First-principles data

According to r²SCAN, an unsupported (10-10) film with a thickness of 0.44 nm, made of trigonal Pt2Al3 (No. 164) (4-atomic-layer slab with two Al-terminated surfaces) has an optimized spacing between layers 1 and 2, counted from the top surface of 1.146 Å, an optimized spacing between layers 2 and 3, counted from the top surface of 1.237 Å and an optimized spacing between layers 3 and 4, counted from the top surface of 1.146 Å. According to r²SCAN, an unsupported (101) film with a thickness of 2.88 nm, made of tetragonal titanium trialuminide (Al3Ti) (No. 139) (D022, 33 layers thick, both faces Al-terminated, termination plane 0.87 Å over the next Al layer) has an optimized spacing between layers 1 and 2, counted from the top surface of 0.716 Å, an optimized spacing between layers 2 and 3, counted from the top surface of 0.840 Å and an optimized spacing between layers 3 and 4, counted from the top surface of 0.953 Å. According to r²SCAN, an unsupported (110) film with a thickness of 0.66 nm, made of tetragonal Os2Al3 (No. 139) (thickness of 3 atomic planes) has an optimized spacing between layers 1 and 2, counted from the top surface of 2.193 Å and an optimized spacing between layers 2 and 3, counted from the top surface of 2.193 Å. According to r²SCAN, an unsupported (101) film with a thickness of 2.96 nm, made of tetragonal Al3Hf (No. 139) (D022, 33 layers thick, both faces Al-terminated, termination plane 0.90 Å over the next Al layer) (remark: partly reconstructed from the ideal cut) has an optimized spacing between layers 1 and 2, counted from the top surface of 0.809 Å, an optimized spacing between layers 2 and 3, counted from the top surface of 0.723 Å and an optimized spacing between layers 3 and 4, counted from the top surface of 1.058 Å.